Calculated properties

r2SCAN gives the complex formed by a N interstitial and a H interstitial in m-HfO2 (total spin moment of 1 μB in the +3 charge state and 0 μB in the +2 charge state, with a metastable structure in the +2 charge state) (remark: the pair isn't bound at some charges; from an extrapolated curve; such values missed their lab check) a lattice relaxation energy in charge state +3, starting from the relaxed structure of charge state +2 of 1.69 eV and a Huang-Rhys parameter for charge state +3, from the relaxed geometry of charge state +2 of 51. HSE06 predicts that an Ag interstitial in alpha-quartz SiO2 (total magnetization (μB): 0 for q = +1, 1 for q = 0) (remark: one charge is never the lowest (negative U); from an extrapolated curve; such values missed their lab check) has a lattice relaxation energy in charge state 0, starting from the relaxed structure of charge state +1 of 1.27 eV.